formula, symmetry, case, method, result
wurtz-stannite CdCu2SiSe4, -, -, TASK, median optical excitation energy 5.874 eV
YNaSSe, "R3m, rhombohedral", [0001]–[1-100] shear strain: +4.5%, GGA-PBEsol, median optical excitation energy 5.555 eV; strain energy 3.939 meV atom⁻¹; shear stress σs 1.224 GPa
SrAg2SnS3Se, P21, -, MN15, median optical excitation energy 7.712 eV
Rb2GeBr3Cl2I, "Cm, monoclinic", "Cm chemical order, 50% hetero-pairs", GGA-PBEsol, median optical excitation energy 6.738 eV; total energy with respect to the Cm configuration with 60% unlike-atom pairs 0.446 meV atom⁻¹